Calculated properties

Compound & Case & Theory & Remark & Result \\
\hline
Re segregant at the N-terminated Mo(110)/TiN(111) coincidence interface & preferred site, area per solute 0.98 nm², surface cell ratio 14:13, relative rotation 0.8°, residual TiN strain 0.2% / -2.7% & r²SCAN & an idealized interface, with no sites tried inside the TiN & minimum Re-Mo distance from the solute 2.68 Å; minimum Re-N distance from the solute 3.62 Å; Bader charge of the Re solute -0.78 e; volume of the Voronoi polyhedron around the Re solute 15.8 Å³ \\
rhenium at the Σ17 (530)[001] symmetric tilt boundary of bcc Mo & most favorable segregation site, 1 solute per 0.87 nm² & r²SCAN & - & minimum Re-Mo distance from the solute 2.47 Å; Bader charge of the Re solute -0.80 e; volume of the Voronoi polyhedron around the Re solute 15.7 Å³ \\